Computed values

MoO(acac)(ad) → Mo(acac)(ad) + O(ad) on molybdenum (110), acac: acetylacetonate by harmonic transition-state theory on optB88-vdW//rev-vdW-DF2 (remark: the same calculation in rev-vdW-DF2 missed its lab check on barriers; the barrier may be far too high, as the path may not begin at the reactant's lowest pose) -> log10 k_f(200 °C) in s⁻¹ 1.8, log10 k_f(300 °C) in s⁻¹ 3.7, log10 k_f(400 °C) in s⁻¹ 5.1, log10 of the backward rate constant in site⁻¹ s⁻¹ at 300 °C and unit coverages 5.5
*CH3CH + *O → *CH3C + *OH on Ir(211) by harmonic transition-state theory on r2SCAN+rVV10//rev-vdW-DF2 (remark: the same calculation in rev-vdW-DF2 missed its lab check on barriers) -> log10(k_f/s⁻¹) at 200 °C, per site at unit coverages -5.0, log10(k_f/s⁻¹) at 300 °C, per site at unit coverages -1.9, log10(k_f/s⁻¹) at 400 °C, per site at unit coverages 0.3, log10 of the backward rate constant in site⁻¹ s⁻¹ at 300 °C and unit coverages -4.8